DFT results

Calculations on tetragonal AlTiNbO6 in P42nm (+1% uniaxial strain parallel to [110]) with rSCAN yield a theoretical band gap of 2.36 eV.
With r2SCAN, we obtain for zincblende aluminium phosphide ((111) plane strained biaxially by +3%, remaining dimensions unchanged) a theoretical band gap of 1.83 eV. As measured, unstrained AlP (F-43m) has a band gap of 2.45 eV (300 K).
With LDA, we obtain for orthorhombic TlGaPAs in Pmm2 (remark: without LO-TO splitting) a highest zone-center phonon of 330 cm⁻¹.
Calculations on tetragonal ZnHgS2 in P-4m2 with SevenNet-0 (machine-learned potential) yield a volume of 23.5 Å³ per atom.
Calculations on monoclinic AgHgSbS3 in Cc with mBJ yield an electron effective mass of 0.76 electron masses.
With PBE, we obtain for rhombohedral Ca2Zn3Se2Te3 in R3m a density of 4.258 g/cm³, a mean distance to the nearest neighbour of 2.707 Å, a lattice constant a of 4.424 Å, a lattice constant c of 56.40 Å and a mean distance from the Ca site to its 4 nearest neighbours of 2.878 Å.
Calculations on tetragonal Al2GaAs3 in I-4m2 (+3% isotropic strain within the (110) plane) with SevenNet-l3i5 (machine-learned potential) yield a volume of 24.3 Å³ per atom.
Calculations on monoclinic Co2WMoO8 in P2 (-3.6% uniaxial deformation along [100], cell otherwise fixed) with PBEsol+U yield a largest spin moment on one atom of 2.673 μB.
With PET-OMAD-S (machine-learned potential), we obtain for orthorhombic SiO2 (silicon dioxide) in P212121 (+1.5% isotropic strain within the (100) plane) an energy relative to the unstrained cell of 0.921 meV/atom and a mean in-plane stress, positive in tension of 0.638 GPa.
With MACE-MPA-0 (machine-learned potential), we obtain for orthorhombic ScGaAlN3 in Imm2 a shear modulus (Hill average) of 106.5 GPa, a Young's modulus (Hill average) of 273.9 GPa, a Poisson's ratio (Hill average) of 0.286, a longitudinal speed of sound in a polycrystal of 8.356 km/s, a transverse speed of sound in a polycrystal of 4.574 km/s and an elastic Debye temperature of 705.0 K.
With AM05, we obtain for tetragonal Rb2PbCdBr6 in P4/mmm (lattice fixed to that of Rb2PbCdCl6) a theoretical band gap of 0.21 eV.
With LDA, we obtain for trigonal TiSiC2 in P3m1 a hole mass (harmonic mean over directions) of 0.710 m_e.
With PBE+D3(BJ), we obtain for tetragonal Sr2PbSnF8 in P4mm (lattice fixed to that of Ba2PbSnF8) a hole mass (harmonic mean over directions) of 2.041 m_e.
With PBE+D3(BJ), we obtain for CdSnO2 in P4mm (at 1 GPa) a lattice constant a of 3.917 Å, a lattice constant c of 4.255 Å, a density of 6.693 g/cm³, a mean distance to the nearest neighbour of 2.200 Å, a shortest distance from O to its first shell of neighbours of 2.190 Å and a longest distance from O to its first shell of neighbours of 2.231 Å.
Calculations on trigonal SnSi4C5 in P3m1 with TPSS yield an electron effective mass of 0.40 electron masses.
Calculations on MgAgAs-type ScAuSn with GW (G0W0@PBE) yield a theoretical band gap of 0.17 eV.
Calculations on In2Ga3P2As3 in Imm2 (at 1 GPa) with r2SCAN yield an electron effective mass of 0.07 electron masses.
With PBE, we obtain for cubic KNbH3 in Pm-3m (+2% isotropic strain within the (111) plane) (remark: without LO-TO splitting) a highest zone-center phonon of 1222 cm⁻¹.
Calculations on monoclinic Sn2CSiO8 in C2 with PBE yield an electron effective mass of 0.56 electron masses.
Calculations on Rb4CdAsP in R3m with r2SCAN yield a hole mass (harmonic mean over directions) of 2.122 m_e.
Calculations on rhombohedral W3Ru8Al in R3m with SevenNet-0 (machine-learned potential) (remark: without LO-TO splitting) yield a highest zone-center phonon of 401 cm⁻¹.
With revPBE, we obtain for orthorhombic cesium calcium iodide in Pnma (remark: doubtful: it includes the strain energy of another functional's geometry) a formation energy of -1.83 eV per atom.
With PBEsol, we obtain for hexagonal BaAlSn in P-6m2 a bulk modulus of 41 GPa.
With PBE, we obtain for tetragonal HfVO4 in P-4m2 a lowest optical phonon at the zone centre (negative if imaginary) of -156.6 cm⁻¹.
With AM05, we obtain for defect chalcopyrite HgIn2Te4 (remark: doubtful: it includes the strain energy of another functional's geometry) a formation energy of -0.28 eV per atom.
Calculations on Sn7Ge in P-43m with PET-OMat-S (machine-learned potential) yield a Vickers hardness (empirical estimate) of 3.133 GPa, a longitudinal speed of sound in a polycrystal of 3.440 km/s, a transverse speed of sound in a polycrystal of 1.971 km/s and an elastic Debye temperature of 199.1 K.
With Tersoff (force field), we obtain for zincite (zinc(II) oxide) (+2.4% uniaxial strain parallel to [0001]) a lowest optical phonon at the zone centre (negative if imaginary) of 20.18 cm⁻¹.
With PBE, we obtain for a sheet of Ge2Sb2S5 (on the lattice of Ge2Al2S5) a mean distance to the nearest neighbour of 2.634 Å, a height between the outermost atoms of 13.58 Å and a mean distance from the Sb site to its 6 nearest neighbours of 2.746 Å.
With PBEsol, we obtain for tetragonal In3AlP4 in P-4m2 a lowest optical phonon at the zone centre (negative if imaginary) of 58.35 cm⁻¹.
Calculations on tetragonal YNbO4 (yttrium niobate) in P-4m2 with LDA (remark: doubtful) yield a mean distance to the nearest neighbour of 2.067 Å and a shortest distance from O to its first shell of neighbours of 1.993 Å.
Calculations on a sheet of HfS2 (+1% uniaxial strain along a shortest lattice vector) with PBEsol yield an electron affinity of 5.25 eV.
Calculations on hexagonal Cs3CuO in P63/mmc with HSE06 yield a theoretical smallest direct gap of 2.455 eV.